DFT results

Within GGA-PBEsol, perovskite SrTiO3:Ba,Hf (1 Ba_Sr + 1 Hf_Ti per 8 f.u.) (one quasi-random cell, stress-free, space group R3, pseudocubic axes a ≤ b ≤ c, single domain at 0 K and fixed strain) (remark: the same calculation in r2SCAN+rVV10 missed its lab check; seems to include a switch that may be irreversible; the cell is polar, so this may be a frozen ferroelectric's response; omits the quantum motion that keeps real SrTiO3 non-polar) is found to have a c-axis relative permittivity between −1 and +1 MV/cm of 236, a change in c-axis polarization on applying 1 MV/cm along c with the stiffer polarity of 5.95 μC/cm², a U_stored (1 MV/cm, E ∥ c, stiffer polarity) of 2.74 J/cm³, a dielectric polarization induced by a c-axis bias of 1 MV/cm of the softer polarity of 35.67 μC/cm² and a stored energy density at 1 MV/cm along c (softer field polarity) of 8.60 J/cm³.
An O atom (bonded to H and C, and to Zn of the surface; donating an H bond to O) of intact adsorbed iPrOH on hydroxylated wurtzite ZnO(0001), with 5.6 bridging OH per nm² (coverage 0.92 per nm²) was studied in r²SCAN on r²SCAN+rVV10 geometries (remark: the slab has an unscreened polarization field; at best metastable, as a reacted form is lower; a bond of the surface opens), where its Bader charge on O in the ground state equals -1.24 e, its q_Bader(O) with the core hole (hole charge included) equals -0.74 e and its Bader electron gain ΔN of the adsorbate in response to core ionization (overestimates the transferred charge) equals 0.22.
An In atom (bonded to 6 O; 3.57 Å from the defect) at interstitial H (charge -1; as H on metal; nearest metals Ga at 1.5 Å, Ga at 2.7 Å, Ga at 2.8 Å, Ga at 2.9 Å and Ga at 3.1 Å) in amorphous oxide of In and Ga in the atomic ratio 1:5 was studied in HSE06 on r²SCAN geometries (remark: such values missed their lab check, which had only other elements; a learned potential made the glass; usually not the lowest form at this charge), where its ¹¹⁵In quadrupolar coupling constant C_Q equals 290 MHz.
Substitutional Re on the Sb site in BiSbTe3 [P2/m] (ordered compound, μi set to the pure elements) was studied in r²SCAN+rVV10 with HSE06 band edges (remark: an unsure finite-size correction; not checked against measurements), where its defect formation enthalpy with the Fermi energy at midgap equals 1.83 eV and its favored charge state for the Fermi level at the gap center equals 1 e.